DFT results

[an independent-particle absorption spectrum (r2SCAN+rVV10, shifted to HSE06's gap)] MgCd3Cl8 (R-3m), gap: HSE06, wavelength: 589, thickness: 500: Abbe number Vd = 40.4
[an independent-particle absorption spectrum (r2SCAN, shifted to HSE06's gap)] Ruddlesden-Popper SrLa2Al2O7 (I4/mmm), gap: HSE06, wavelength: 589, thickness: 500: Abbe number Vd = 48.7